[TPSS] R8 Si [R3̄] (remark: doubtful: it includes the strain energy of another functional's geometry): energy relative to the lonsdaleite structure = 122.5 meV/atom
[PET-MAD-S 1.6 (machine-learned potential)] β-tin Ge: energy relative to the lonsdaleite structure = 351.5 meV/atom